Task: estimate the r2SCAN result for Cu2Ni3W [Cm].
Answer: total magnetic moment per atom 0.00 μB per atom

Task: estimate the r2SCAN+U+rVV10 result for ordered MnSn0.5Si0.5O3 [Pm].
Answer: total magnetic moment per atom 0.00 μB per atom